ωB97X-D3(BJ) run on an intermediate of the gas-phase ligand exchange ReF6 + AlI3 → ReF5I + AlFI2, doublet, with both the old and the new bonds finished: rhenium–fluorine distance for the bond that the reaction cleaves = 2.22 Å, Mayer bond order of the reaction's scissile Re–F bond = 0.32, aluminum–iodine distance for the bond that the reaction cleaves = 2.63 Å, Mayer bond order of the reaction's scissile Al–I bond = 0.61, rhenium–iodine distance for the bond that the reaction forms = 2.75 Å, MBO of the Re–I bond that forms in the reaction = 0.83
ωB97X-D3(BJ) run on product complex (PC) for ReF6 + N2H4 → Re(NH2NH)F5 + HF (protolysis, gas phase), doublet state (remark: spin-contaminated) finished: rhenium–fluorine distance for the bond that the reaction cleaves = 3.72 Å, Mayer bond order of the reaction's scissile Re–F bond = 0.03, hydrogen–nitrogen distance for the bond that the reaction cleaves = 2.70 Å, Mayer bond order of the reaction's scissile H–N bond = 0.00, rhenium–nitrogen distance for the bond that the reaction forms = 2.00 Å, MBO of the Re–N bond that forms in the reaction = 0.98
ωB97X-D3(BJ) run on activated complex through which ReF6 and TiCl4 exchange ligands in the gas phase to form ReClF5 and TiCl3F, doublet PES, step 1 of 2 finished: rhenium–fluorine distance for the bond that the reaction cleaves = 1.91 Å, Mayer bond order of the reaction's scissile Re–F bond = 0.74, titanium–chlorine distance for the bond that the reaction cleaves = 2.25 Å, Mayer bond order of the reaction's scissile Ti–Cl bond = 0.90, rhenium–chlorine distance for the bond that the reaction forms = 2.97 Å, MBO of the Re–Cl bond that forms in the reaction = 0.28